First-principles data

When a (100) slab of Ta2Co [No. 140] (d_slab = 12.1 Å) is calculated with r²SCAN, the average nearest-neighbor distance is 2.522 Å, the distance between the top and bottom atomic planes of the slab is 10.63 Å and the minimum distance between any two atoms is 2.427 Å.
We ran HSE06 on the (11-20) surface of InGa2AlP4 [P3m1] (5.9 Å film) and found that its theoretical direct gap Eg,dir is 1.876 eV.
We ran r²SCAN on SrMgAg [No. 69] and found that its density of states N(E) averaged over approximately EF ± 0.4 eV is 0.571 states/eV per atom.
When the point defect Pd_{As} in famatinite-type Cu3AsSe4 (1 in every 4 substituted) is calculated with r²SCAN, the substitution energy E_sub is 0.04 eV.
We ran HSE06 on a (10-10)-cut slab of Sc3Ir2In3 (ca. 13 Å thick, in the ordered crystal's own setting) and found that its theoretical energy gap is 0.00 eV.
When the point defect C_{B} (next to 2 As and 2 Sb) in B5P2As2Sb [No. 44] (1 in every 25 substituted) is calculated with r²SCAN (remark: doubtful), the substitution energy E_sub is 2.45 eV.
We ran HSE06 on the (100) surface of ZrPt7Ge2 [I4/mmm] (4.0 Å film) and found that its theoretical energy gap is 0.00 eV.
We ran PBEsol+DMFT on TaNbCrFe [No. 99] and found that its long-time d-shell moment in the paramagnet (maximum over sites) is 0.431 μ_B, its largest instantaneous d-shell magnetic moment is 1.850 μ_B and its quasiparticle mass enhancement factor m*/mb is 1.459.